First-principles data

At the r2SCAN level, cubic Mo [Im3̄m] (fully relaxed (112)[111̄] shear deformation) (remark: past the first instability in r2SCAN) shows a shortest Mo–Mo bond length at peak stress among bonds present in the unstrained crystal of 2.63 Å and a length of the longest original Mo–Mo bond at the stress maximum of 3.43 Å.
At the r2SCAN level, the boundary in a bicrystal of WC-type MoP twinned on (101̄4) (remark: a lower structure may exist) shows a shortest molybdenum-molybdenum distance of 2.77 Å, a minimum Mo–P separation of 2.37 Å and a shortest phosphorus-phosphorus distance of 2.66 Å.
At the r2SCAN level, the (433) twinning boundary of C11b MoSi₂ shows a shortest molybdenum-molybdenum distance of 2.97 Å, a minimum Mo–Si separation of 2.39 Å and a shortest silicon-silicon distance of 2.44 Å.